DFT results

compound & space group & case & functional & remark & result \\
\hline
Al(acac)I adsorbed on Al/Ni-terminated NiAl(110) & - & acac: acetylacetonate & r2SCAN+rVV10//rev-vdW-DF2 & the same calculation in rev-vdW-DF2 missed its lab check; some starts fell apart, so it may be short-lived & formation energy relative to Al(s), CH$_4$(g), H$_2$O(g), HI(g) and H$_2$(g) 1.41 eV \\
amorphous SiO$_2$ with 4.1 OH per 100 Å² of surface & - & MoO2Cl2 adsorbed on a full inhibitor layer of 1,3-diisopropylimidazol-2-ylidene (bound by IiPr + H* → C9H17N2*; 0.7 per nm²), 1.45 nm² surface unit cell & HSE06-D3(BJ)//r2SCAN+rVV10 & not checked against measurements; one patch of a glass that a learned potential made; the slab has a lower form & molecular ΔE$_{ads}$ (negative for binding) -1.65 eV \\
free-standing wz-ZnO(11$\bar{2}$0) (bulk space group P6_3mc, thickness of 10 cation layers) & - & 29 Å² surface cell, 1 NH$_3$ added to each of the top and bottom faces & r2SCAN+rVV10 & not checked against measurements; sensitive to the arrangement of H & magnitude of the vacuum-level offset between the two faces 0.00 eV; ionisation energy change ΔIE from the bare film (bulk band-edge reference, two-face average) -1.94 eV \\
aqueous cleavage of the Si-O bond of Si(CH3)3-OSi(OH)3 (a cluster model of a silylated oxide or low-k film) by H2O2 (keeping its O-O bond) & - & associative pathway, 3 additional explicit waters, etchant concentration 1 mol/L & B3LYP-D4/C-PCM & this method missed its lab check & Gibbs free energy increase at 25 °C between the two points that define the ωB97M-V barrier 145.1 kJ/mol \\
(110)-oriented silicon in which every top surface atom carries one H atom & - & etch step H2O2(g) → H2O (near the surface, with no covalent bond to it) + O (on the site's own Si and its neighbour Si), with the surface's Si-Si (the named bond) parted (the first reaction of H2O2 near the Si-Si chain bond of (*Si)(*SiH)SiF2; once the site has reacted with 1 HF), 1.25 nm² supercell & transition-state theory on HSE06-D3(BJ)//r2SCAN+rVV10 with a CCSD(T) cluster correction & r2SCAN+rVV10 missed its lab check on barriers; another bond may react more easily & decadic logarithm of the barrier-crossing frequency per vacant site in s⁻¹ from the gas at 1 Torr and 25 °C -5.5; decadic logarithm of the barrier-crossing frequency per vacant site in s⁻¹ from the gas at 1 Torr and 250 °C -2.4; decadic logarithm of the barrier-crossing frequency per vacant site in s⁻¹ from the gas at 1 Torr and 600 °C -0.6; log10 of the elementary-step rate constant in s⁻¹ from the adsorbed state at T = 25 °C 0.5; log10 of the elementary-step rate constant in s⁻¹ from the adsorbed state at T = 250 °C 5.2; log10 of the elementary-step rate constant in s⁻¹ from the adsorbed state at T = 600 °C 7.7 \\
solid Rh(C5Me5)(cod) & - & molecular crystal, space group P21/c, 4 formula units per primitive cell, hypothetical packing copied from the Co analogue & PBE0-D4//rev-vdW-DF2 & the same calculation in rev-vdW-DF2 missed its lab check on differences between like compounds & sublimation energy at 0 K without ZPE 96.9 kJ/mol; ΔH$_{sub}$(298 K) 91.8 kJ/mol; D4 term of the sublimation energy excluding zero-point and thermal effects 111.6 kJ/mol \\
reaction cyclo[CH(Si)CHCHCHCH]* → (Cp)* + Si* on Sc/Si-terminated ScSi(010) (axes c < a < b) & - & - & harmonic transition-state theory on RPBE//rev-vdW-DF2 & the saddle has no imaginary mode on a rigid slab & lg(k$_{fwd}$/s⁻¹) at 200 °C 9.5; lg(k$_{fwd}$/s⁻¹) at 300 °C 10.0; lg(k$_{fwd}$/s⁻¹) at 400 °C 10.3 \\
hexagonal titanium boride (TiB$_2$) & P6/mmm & Cu impurity, element-rich limits at μ$_i$ = μ$_i$(pure element) or where a vacancy formation energy reaches zero, other compounds neglected & PBEsol on r2SCAN geometries & the same calculation in r2SCAN missed its lab check; may not be converged with the cell's size; this route is in doubt & activation energy for Ti-vacancy-mediated diffusion at equilibrium under Ti-rich conditions, referenced to the most stable site 13.87 eV; equilibrium activation energy Q for diffusion via Ti vacancies in the B-rich limit, measured from its lowest-energy site 7.20 eV \\
monoclinic indium gallium zinc oxide (InGaZnO$_4$) & P2/m & complex of a gallium-site vacancy and hafnium replacing indium, Ga and Zn ordered in rows, charge -2, on the In site with 6 O at 2.15 to 2.21 Å, atom: O with 1 Hf at 1.97 Å and 2 In at 2.12 to 2.15 Å, 2.0 Å from the defect & r2SCAN ΔSCF & such values missed their lab check & ΔE$_B$(O 1s) relative to the same site in the perfect lattice -1.25 eV; O 1s XPS chemical shift vs. the mean of all oxygen sites in the defect-free crystal -1.36 eV; initial-state component of the oxygen 1s XPS chemical shift, referenced to the same crystallographic site in the defect-free host -1.38 eV; ΔE$_B$(O 1s) due to final-state effects (vs. the same site in the pristine host) 0.13 eV \\
gaseous NbF5(C2H4) & - & name: (ethylene)pentafluoroniobium & binary-encounter-Bethe (BEB) theory on Hartree-Fock orbitals with an ωB97M-V threshold & not checked against measurements; Hartree-Fock's electronic state may differ from DFT's & total electron-impact ionization cross section at the peak 12.0 Å²; incident electron energy at maximum ionization cross section 110 eV \\
copper (100) surface, bare before adsorption, with 23.7 × 10¹⁴ O atoms/cm² adsorbed & - & surface unit cell of 1.01 nm² & r2SCAN+rVV10 & a rebuilt layer, which a real surface needn't reach; from a provisional projection; its electronic state is in doubt; r2SCAN+rVV10's magnetism here may be an artefact & baseline mean ICOHP per surviving Cu–Cu back bond, prior to modification, surface Cu that goes on to bond 2 added O -0.86 eV; post-modification mean ICOHP of surviving Cu-Cu back bonds at surface Cu bonded to 2 added O -0.58 eV \\
shorted metal-ferroelectric-metal structure of Pca2_1 Hf$_{0.5}$Zr$_{0.5}$O$_2$(001) with Mo(111) as top and bottom electrodes & - & film: 8 cation layers, ordered alloy, single domain, electrodes: BCC Mo strained to film, interfaces: abrupt, polarization reference: cubic fluorite & PBEsol on r2SCAN+rVV10 geometries & not checked against measurements; the electrode is strained by up to 6.3%; an electrode reconstructed & internal electric field along the film normal (positive along the polarization) 4.1 MV/cm \\
cubic zirconium nitride (ZrN) & Fm$\bar{3}$m & unsupported (100) film with a thickness of 1.83 nm, made, conduction along [011] at 300 K, 8 atomic planes thick & r²SCAN & not checked against measurements & ballistic conductance per unit width G/W 23.8 G₀/nm; ballistic conductance per unit area 1.01 ×10¹⁵ S/m²; ballistic conductance per area normalized to the bulk value 0.893; ratio of electrical conductivity to that of the bulk for a common constant relaxation time 0.818 \\
Co 3-mer on monolayer hexagonal BN & - & most stable cluster geometry obtained, surface reaction not included & PBEsol & the same calculation in r2SCAN+rVV10 missed its lab check & E$_b$ = [n E$_{adatom}$/slab − E$_{cluster}$/slab − (n − 1) E$_{slab}$]/n 1.63 eV; single-atom removal energy, referenced to an isolated adatom on the surface 2.36 eV; E$_{form}$ per atom (vs. bulk metal) 3.29 eV; E$_{bind}$ per atom, free-atom reference (positive = stable) 2.53 eV \\
rhombohedral Ba-Pb compound BaPb$_3$ & R$\bar{3}$m & r2SCAN-relaxed structure & PBEsol + Boltzmann transport with a constant mean free path & the same calculation in r2SCAN missed its lab check; so anisotropic that a polycrystal's value can lie far from the mean & ordinary R$_H$ at 295 K (H ∥ a, low-field limit, negative if electron-like) 5.13 ×10⁻¹⁰ m³/C; initial slope dρ_H/dB of the ordinary Hall resistivity at 295 K for B ∥ c (negative if electron-like) 5.36 ×10⁻¹⁰ m³/C; directionally averaged low-field Hall coefficient R$_0$ at T = 295 K 5.20 ×10⁻¹⁰ m³/C \\
isolated neutral K–I diatomic system & - & pair energy minus the sum of the isolated-atom energies, lowest state found & scalar-relativistic MP2 & not checked against measurements & interatomic potential energy U(r) at r = 0.9 Å 268.1 eV; interatomic potential energy U(r) at r = 1 Å 185.6 eV; interatomic potential energy U(r) at r = 1.1 Å 129.7 eV; interatomic potential energy U(r) at r = 1.2 Å 90.48 eV; interatomic potential energy U(r) at r = 1.3 Å 62.58 eV; interatomic potential energy U(r) at r = 1.4 Å 43.71 eV \\
gallium nitride (GaN) & - & fluorine in an interstitial position, defect charge -1, conc. 1E20 cm-3, temp. 300 K, relaxation-time approx., w/o free-carrier scattering & r2SCAN + T-matrix and Boltzmann transport & this method missed its lab check on dopants that give free carriers; the defect's scattering is probably a little low & phonon frequency at 50% cumulative lattice thermal conductivity 2.5 THz; mean free path below which phonons carry 50% of the heat 550 nm \\
hexagonal zirconium tin silicide (Zr$_5$Sn$_3$Si) & P6$_3$/mcm & r2SCAN-relaxed structure & r2SCAN + SOC & - & mean Fermi velocity v$_F$ 3.77 ×10⁵ m/s \\
SrSnO$_3$ in its perovskite form & - & Pnma, cell relaxed at zero pressure, pseudocubic frame with a ≤ b ≤ c & PBEsol & - & cell parameter a 4.039 Å; cell length b 4.047 Å; unit cell parameter c 4.047 Å; formula unit volume V$_{fu}$ 66.15 Å³ \\
added chlorine atom in amorphous Ti$_{35}$Si$_{22}$N$_{43}$ & - & mean of the supercells, without zero-point correction & r²SCAN & not checked against measurements; a most stable site has a host atom moved to another place, and a lower one may have been missed; the glass itself settled at a site, which makes this unsure; a learned potential made the glass & dissolution energy per atom from gaseous Cl$_2$ at the most stable site -1.57 eV \\
clean cobalt (0001) surface & - & tricarbonyl(trimethylenemethane)ruthenium adsorbed on a full inhibitor layer of (dimethylamino)trimethylsilane (bound by SiMe3(NMe2) → SiC5H14N* + ½ H2; 2.0 per nm²), 1.47 nm² surface unit cell & transition-state theory on optB88-vdW//r2SCAN+rVV10 & not checked against measurements; it binds more strongly between the inhibitors; rates may be too high at low temperature; with estimated vibrations & Arrhenius activation energy E$_a$,des for desorption of the intact molecule, T = 250 °C 0.74 eV; log10 of the first-order rate constant for molecular desorption in s⁻¹ at 150 °C 8.8; log10 of the first-order rate constant for molecular desorption in s⁻¹ at 250 °C 10.5; log10 of the first-order rate constant for molecular desorption in s⁻¹ at 350 °C 11.6 \\
one Co atom on free-standing graphene with a divacancy & - & where it lands & r2SCAN+rVV10 & this method missed its lab check & magnitude of z relative to the sheet midplane 0.53 Å \\
aqueous-phase scission of the silicon–oxygen bond in Si(OSiH$_3$)$_3$-OSiH$_3$ (a molecular model for SiO$_2$) by the F⁻ ion & - & associative pathway, 3 additional explicit waters, etchant concentration 1 mol/L & LC-ωPBE-D3(BJ)/SMD//B3LYP-D4 & this method missed its lab check & Gibbs free energy of the reactant complex relative to the separated reactants at 25 °C 48.8 kJ/mol; Gibbs energy of the addition intermediate at 25 °C measured from the isolated reactants 37.6 kJ/mol; G$_{rel}$(TS2) at 25 °C (Si–O bond rupture, isolated reactants = 0) 89.7 kJ/mol; ΔG$_{PC}$ relative to isolated reactants (T = 25 °C) 46.6 kJ/mol \\
aqueous conversion of [Cu(C3H6NO2)(H2O)] (T-shaped, singlet, ligand bound by 1 amine N and 1 carboxyl O) to [Cu(C3H6NO2)(H2O)2] (T-shaped, singlet, ligand bound by 1 amine N) & - & balanced by liquid water; ligand, in any protonation state: β-alaninate & LC-ωPBE-D3(BJ)/SMD//B3LYP-D4 with no outer waters & not checked against measurements & standard-state Gibbs free energy change (25 °C) 16.1 kJ/mol \\
elementary step MoO$_2$Br* + * → MoO$_2$* + Br* on Mo$_3$Si(110) with Si termination & - & - & optB88-vdW//rev-vdW-DF2 & the same calculation in rev-vdW-DF2 missed its lab check & E$_a$ from the adsorbed reactant 0.75 eV \\
fragmentation of adsorbed SiFN(CH$_3$)$_2$ into N(CH$_3$)$_2$ and SiF adspecies on Si-terminated t-MoSi$_2$(112) & - & - & optB88-vdW//rev-vdW-DF2 & the same calculation in rev-vdW-DF2 missed its lab check; the surface itself rearranges & E$_a$ from the adsorbed reactant 0.24 eV \\
[Ba(C$_6$H$_4$O$_2$)(H$_2$O)$_7$](aq) & - & capped square antiprismatic, singlet, ligand bound by 2 phenolic O; ligand, in any protonation state: catecholate & ωB97M-V/SMD//B3LYP-D4 with 12 explicit outer waters & - & sum of IAO charges on the outer-shell water molecules -0.05 e \\
the aqueous cleavage of the Si-Si bond of Si(SiH3)(OH)2-SiH3 (a cluster model of silicon) by HF2⁻ with NH4⁺ & - & 3 further explicit waters, etchant at 1 mol/L, its parts already together, associative path & ωB97M-V/C-PCM//B3LYP-D4 & this method missed its lab check & Gibbs free energy barrier at 25 °C (largest rise from the reactants or any preceding minimum) 53.1 kJ/mol; log₁₀(k$_{TST}$/s⁻¹) per bond (25 °C, [preassociated etchant] = 1 M) 3.5 \\
an adatom of F on free-standing monolayer 1T-HfSe2 & - & - & dielectric-dependent range-separated hybrid r2SCAN & a shallow level, mostly set by the cell's size; depends on the cell's size; such values missed their lab check & (0/-) level relative to the valence band maximum 0.55 eV; (0/-) level's depth below the conduction band minimum 1.51 eV; Fermi-level position of the 0/-1 charge-state transition, with the vacuum level as zero -5.95 eV \\
amorphous In-Ga oxide (In:Ga = 3:1) & - & O atom (bonded to 3 In; 3.03 Å from the defect) at interstitial H (charge -1; as a hydroxyl; nearest metals In at 2.7 Å, In at 2.7 Å, In at 2.7 Å, In at 2.8 Å and In at 2.9 Å) & r²SCAN & such values missed their lab check; a learned potential made the glass; it may ionize in a larger cell; metals trap two of the electrons, and in HSE06 such forms are almost never as stable as charge +1 & ¹⁷O quadrupolar coupling constant C_Q -2.45 MHz; quadrupole asymmetry parameter η 0.81 \\
a-In-Zn-O (cation ratio In:Zn = 5:1) & - & H atom (neighbours In at 1.89 Å (which has 5 O), In at 1.98 Å (5 O), In at 2.00 Å (5 O); nearest O at 2.39 and 2.39 Å) at an O vacancy holding one H (charge +1; as H on metal; the missing O was bonded to 4 In; nearest metals In at 2.2 Å, In at 2.3 Å, In at 2.5 Å, In at 2.7 Å and Zn at 2.9 Å) & r²SCAN & such values missed their lab check, which had only other elements; a learned potential made the glass & electric quadrupole coupling constant C_Q of the ²H nucleus -0.043 MHz; quadrupole asymmetry parameter η 0.41 \\
ferroelectric LiTaO3 & R3c & Si on O's site & HSE06 & a further charge may be stable & max. stable charge state q 6 e; lowest stable charge state q -2 e \\